When LaUCl<sub>6</sub> in P-6 is calculated with r2SCAN+U, the total magnetic moment per atom is 0.00 Bohr magnetons per atom.
We ran HSE06 on (H<sub>3</sub>O)UO<sub>2</sub>(HSeO<sub>3</sub>)(SeO<sub>4</sub>) in P2<sub>1</sub>/c and found that its calculated direct band gap is 4.47 eV, its calculated band gap including spin-orbit coupling is 4.20 eV and its calculated smallest same-k valence-to-conduction gap with SOC is 4.20 eV.
When HfTiZnN in Cmcm is calculated with r2SCAN, the E<sub>f</sub> is -1.18 eV/atom.
We ran r2SCAN on La<sub>2</sub>YNi in Cmcm and found that its m(Y) is 0.08 μ_B.
We ran r2SCAN on SmRhZn in Pnma and found that its mean atoms-in-molecules (AIM) basin volume for Sm is 18.4 Å3, its mean atoms-in-molecules (AIM) basin volume for Rh is 23.5 Å3 and its mean atoms-in-molecules (AIM) basin volume for Zn is 16.0 Å3.
When CsAgSe in Cmcm is calculated with r2SCAN+rVV10, the hull distance is 7 meV/atom, the cohesion energy is 3.01 eV/atom and the density is 4.60 g/cm³.
When HfCuAu in I4mm is calculated with r2SCAN, the total magnetic moment per atom is 0.10 Bohr magnetons per atom.
When Sn<sub>2</sub>(BF<sub>4</sub>)F<sub>3</sub> in Pnma is calculated with r2SCAN+rVV10, the K/G is 3.42, the speed of sound (longitudinal) is 2.63 km s⁻¹, the shear-wave speed c<sub>s</sub> is 1.21 km s⁻¹, the average sound speed v<sub>avg</sub> is 1.36 km s⁻¹, the θ<sub>Debye</sub> is 163 K and the κ<sub>ph</sub>,min is 0.46 W m⁻¹ K⁻¹.
We ran r2SCAN+U+rVV10 on Na2SrMnCl6 in R3 and found that its conduction-band effective mass is 13.00 m0.
When La4Zn3In5 in Pm is calculated with r2SCAN, the E<sub>f</sub> is -0.61 eV/atom.
We ran r2SCAN+rVV10 on Rb<sub>3</sub>AcBi<sub>2</sub>Se<sub>6</sub> in C2/m and found that its mean Bader effective charge Q<sub>B</sub> of Rb is 0.79 e, its mean Bader effective charge Q<sub>B</sub> of Bi is 1.19 e, its mean Bader effective charge Q<sub>B</sub> of Ac is 2.00 e and its mean Bader effective charge Q<sub>B</sub> of Se is -1.12 e.
When Rb<sub>5</sub>Ce<sub>2</sub>Br<sub>12</sub> in C2/m is calculated with r2SCAN+U, the Fermi-level density of states is 0.48 per eV per atom.
When Zr<sub>5</sub>GeSb<sub>2</sub> in I4/mcm is calculated with r2SCAN, the calculated band gap including spin-orbit coupling is 0.00 eV.
When NH4InCl4 in I41/a is calculated with r2SCAN+rVV10, the second-order elastic constant C<sub>11</sub> is 23.5 GPa, the second-order elastic constant C<sub>12</sub> is 13.6 GPa, the second-order elastic constant C<sub>13</sub> is 12.4 GPa, the second-order elastic constant C<sub>33</sub> is 26.1 GPa, the second-order elastic constant C<sub>44</sub> is 6.5 GPa and the second-order elastic constant C<sub>66</sub> is 8.8 GPa.
When Rb2US4 in No. 139 is calculated with r2SCAN shifted to the HSE06 gap + SOC, the refractive index at 589 nm (E ⊥ c) is 2.55 and the n<sub>c</sub>(589 nm) is 2.81.
We ran r2SCAN+rVV10 on Rb<sub>3</sub>Bi<sub>2</sub>Cl<sub>6</sub>F<sub>3</sub> in P-3m1 and found that its electron mass m* in the basal (ab) plane is 0.59 m0 and its electron effective mass along [001] is 1.1 m0.
When NaEuCl4 in P2/c is calculated with r2SCAN+rVV10, the total magnetic moment per atom is 1.00 Bohr magnetons per atom.
When AgGa(SO4)2 in C2/m is calculated with r2SCAN shifted to the HSE06 gap, the E<sub>onset</sub> (direct absorption, α = 1/μm) is 5.96 eV, the calculated offset of the absorption onset above the band gap is 0.98 eV, the E<sub>onset</sub> (direct absorption, α = 10/μm) is 7.96 eV, the coefficient of direct absorption for 589 nm light is 0.00 per μm and the η<sub>max</sub> of an ideal 0.5 μm thick solar cell (direct transitions only) is 0.0 %.
When LiTa<sub>2</sub>H<sub>6</sub> in C2/m is calculated with r2SCAN, the Fermi-level density of states is 0.27 per eV per atom.
When FeCoPd6 in P4/mmm is calculated with r2SCAN, the total magnetic moment per atom is 0.96 Bohr magnetons per atom.
We ran HSE06 on FeCl<sub>4</sub> in Cmmm and found that its maximum absolute local magnetic moment on Fe (atomic-sphere integration) is 3.87 μ_B and its maximum absolute local magnetic moment on Cl (atomic-sphere integration) is 0.12 μ_B.
When Ca<sub>4</sub>RhAg in C2/c is calculated with r2SCAN, the mean atoms-in-molecules (AIM) basin volume for Ca is 19.2 Å3, the mean atoms-in-molecules (AIM) basin volume for Rh is 42.4 Å3 and the mean atoms-in-molecules (AIM) basin volume for Ag is 56.0 Å3.
We ran r2SCAN+rVV10 on CsKGeTeS<sub>2</sub> in C2/m and found that its Cs 5p electron count per atom (filled states) is 6.0, its Cs 5p-band center vs. VBM (occupied states) is -8.04 eV, its K 3p electron count per atom (filled states) is 6.0, its K 3p-band center vs. VBM (occupied states) is -13.46 eV, its Ge 4s electron count per atom (filled states) is 1.2 and its Ge 4s-band center vs. VBM (occupied states) is -9.65 eV.
We ran r2SCAN on TiCrPd<sub>14</sub> in P4/mmm and found that its magnitude of e²qQ/h at the Cr site is 5.08 MHz and its highest-frequency Cr NQR line is 2.54 MHz.